Formula, Symmetry, Functional, Result
CrTiBr6, C2/c, HSE06, sizes of the largest moments within atomic spheres (Cr) 2.92 μB; sizes of the largest moments within atomic spheres (Ti) 0.86 μB
Rb4PaF10, C2/m, HSE06, sizes of the largest moments within atomic spheres (F) 0.48 μB